Calculated properties

DFT (PBEsol) predicts that a 2-atom Mo cluster on the bare α-Al2O3(0001) surface (lowest form found, unreacted with the surface) (remark: the same calculation in r2SCAN+rVV10 missed its lab check; the flat form isn't level) has a binding energy per atom against isolated adatoms (positive if bound) of 1.94 eV, an energy to detach one atom as an isolated adatom of 3.87 eV, an energy per atom relative to the bulk metal of 3.59 eV and a binding energy per atom against free atoms (positive if bound) of 3.53 eV.

DFT (PBEsol) predicts that Nb5 cluster adsorbed on monolayer WSe2 (lowest form found, unreacted with the surface) (remark: the same calculation in r2SCAN+rVV10 missed its lab check; the program warned about an electronic state) has a binding energy per atom against isolated adatoms (positive if bound) of 2.82 eV, an energy to detach one atom as an isolated adatom of 4.17 eV, an energy per atom relative to the bulk metal of 2.63 eV, a binding energy per atom against free atoms (positive if bound) of 5.07 eV and an energy to split into adsorbed clusters of 3 and 2 atoms of 4.90 eV.

r2SCAN+rVV10 gives a 5-atom Mo cluster on graphene (lowest form found, unreacted with the surface) (remark: this method missed its lab check) a binding energy per atom against isolated adatoms (positive if bound) of 2.47 eV, an energy to detach one atom as an isolated adatom of 3.54 eV, an energy per atom relative to the bulk metal of 3.23 eV, a binding energy per atom against free atoms (positive if bound) of 2.76 eV and an energy to split into adsorbed clusters of 3 and 2 atoms of 4.57 eV.

r2SCAN+rVV10 predicts that Ti6 cluster adsorbed on monolayer WS2 (lowest form found, unreacted with the surface) (remark: this method missed its lab check; rests on an intact structure that is metastable against reacting with the surface) has a binding energy per atom against isolated adatoms (positive if bound) of 1.42 eV, an energy to detach one atom as an isolated adatom of 1.89 eV, an energy per atom relative to the bulk metal of 1.60 eV, a binding energy per atom against free atoms (positive if bound) of 3.28 eV, an energy to split into adsorbed clusters of 4 and 2 atoms of 2.41 eV and an energy to split into adsorbed clusters of 3 and 3 atoms of 0.80 eV.

RPBE predicts that a 3-atom Cu cluster on bare β-Mo2N(001) (lowest form found, unreacted with the surface) (remark: the same calculation in r2SCAN+rVV10 missed its lab check; a much lower form may have been missed) has a binding energy per atom against isolated adatoms (positive if bound) of 0.00 eV, an energy per atom relative to the bulk metal of 0.41 eV and a binding energy per atom against free atoms (positive if bound) of 2.63 eV.

DFT (PBEsol) predicts that the ZrN(100)-supported Au_6 cluster (bare support) (lowest form found, unreacted with the surface) (remark: the same calculation in r2SCAN+rVV10 missed its lab check; a larger cell may hold a lower, longer shape) has a binding energy per atom against isolated adatoms (positive if bound) of 0.15 eV, an energy to detach one atom as an isolated adatom of 0.18 eV, an energy per atom relative to the bulk metal of 0.35 eV, a binding energy per atom against free atoms (positive if bound) of 3.38 eV, an energy to split into adsorbed clusters of 4 and 2 atoms of 0.48 eV and an energy to split into adsorbed clusters of 3 and 3 atoms of 0.61 eV.

r2SCAN+rVV10 predicts that a 3-atom Cu cluster on chlorinated monoclinic HfO2(-111), with 2.3 terminal Cl and 6.9 bridging Cl per nm² (lowest form found, including any reaction with the surface) (remark: this method missed its lab check; it reacts with the surface, and a lower structure may well be missing) has a binding energy per atom against isolated adatoms (positive if bound) of 0.55 eV, an energy per atom relative to the bulk metal of 1.54 eV and a binding energy per atom against free atoms (positive if bound) of 2.59 eV.

DFT (PBEsol) gives Ir 3-atom cluster on the bare (001) face of tetragonal W2N (β-Mo2N-type) (lowest form found, including any reaction with the surface) (remark: the same calculation in r2SCAN+rVV10 missed its lab check; it reacts with the surface, and a lower structure may well be missing; the surface is metastable, as it has a lower form) a binding energy per atom against isolated adatoms (positive if bound) of 0.19 eV, an energy per atom relative to the bulk metal of -0.08 eV and a binding energy per atom against free atoms (positive if bound) of 8.46 eV.

rev-vdW-DF2 gives a 3-atom Ag cluster on 4H-SiC(0001), with one H on each top Si atom (lowest form found, unreacted with the surface) (remark: the same calculation in r2SCAN+rVV10 missed its lab check) a binding energy per atom against isolated adatoms (positive if bound) of 0.87 eV, an energy to detach one atom as an isolated adatom of 0.88 eV, an energy per atom relative to the bulk metal of 1.64 eV and a binding energy per atom against free atoms (positive if bound) of 1.12 eV.

HSE06+D3(BJ)//r2SCAN+rVV10 gives a 6-atom Ta cluster on a free monolayer of MoS2, with one top S in 16 missing (lowest form found, unreacted with the surface) (remark: the same calculation in r2SCAN+rVV10 missed its lab check; each separated part has a vacancy of its own; rests on an intact structure that is metastable against reacting with the surface) a binding energy per atom against isolated adatoms (positive if bound) of -0.46 eV and an energy to split into adsorbed clusters of 4 and 2 atoms of 0.75 eV.

r2SCAN+rVV10 gives copper cluster containing 2 atoms, supported on silver(111) (lowest form found, unreacted with the surface) (remark: this method missed its lab check) a binding energy per atom against isolated adatoms (positive if bound) of 0.13 eV, an energy to detach one atom as an isolated adatom of 0.26 eV, an energy per atom relative to the bulk metal of 1.25 eV and a binding energy per atom against free atoms (positive if bound) of 2.88 eV.

DFT (PBEsol) gives Sn_6 cluster on low-cristobalite SiO2(101) with 4.9 single silanol groups per square nanometre (lowest form found, unreacted with the surface) (remark: the same calculation in r2SCAN+rVV10 missed its lab check) a binding energy per atom against isolated adatoms (positive if bound) of 2.22 eV, an energy to detach one atom as an isolated adatom of 3.12 eV, an energy to split into adsorbed clusters of 4 and 2 atoms of 3.88 eV and an energy to split into adsorbed clusters of 3 and 3 atoms of 4.79 eV.

r2SCAN+rVV10 gives a 3-atom Ag cluster on bare MgO(100) (lowest form found, unreacted with the surface) (remark: this method missed its lab check) a binding energy per atom against isolated adatoms (positive if bound) of 0.77 eV, an energy to detach one atom as an isolated adatom of 0.89 eV, an energy per atom relative to the bulk metal of 1.65 eV and a binding energy per atom against free atoms (positive if bound) of 1.52 eV.

DFT (PBEsol) gives molybdenum cluster containing 6 atoms, supported on platinum(111) (lowest form found, unreacted with the surface) (remark: the same calculation in r2SCAN+rVV10 missed its lab check; rests on an intact structure that is metastable against reacting with the surface) a binding energy per atom against isolated adatoms (positive if bound) of 0.65 eV, an energy to detach one atom as an isolated adatom of 0.85 eV, an energy per atom relative to the bulk metal of 1.03 eV, a binding energy per atom against free atoms (positive if bound) of 6.09 eV, an energy to split into adsorbed clusters of 4 and 2 atoms of 0.93 eV and an energy to split into adsorbed clusters of 3 and 3 atoms of 0.53 eV.

r2SCAN+rVV10 predicts that Ru_4 on clean Ta-terminated θ-TaN(0001) (lowest form found, unreacted with the surface) (remark: this method missed its lab check; a larger cell may hold a lower, longer shape; the program warned about an electronic state; the slab's magnetism may be an artefact) has a binding energy per atom against isolated adatoms (positive if bound) of -0.28 eV, an energy to detach one atom as an isolated adatom of -0.43 eV, an energy per atom relative to the bulk metal of -0.03 eV, a binding energy per atom against free atoms (positive if bound) of 6.70 eV and an energy to split into adsorbed clusters of 2 and 2 atoms of -0.39 eV.

RPBE predicts that bismuth cluster containing 3 atoms, supported on copper(111) (lowest form found, unreacted with the surface) (remark: the same calculation in r2SCAN+rVV10 missed its lab check) has a binding energy per atom against isolated adatoms (positive if bound) of 0.25 eV, an energy to detach one atom as an isolated adatom of 0.48 eV and a binding energy per atom against free atoms (positive if bound) of 2.61 eV.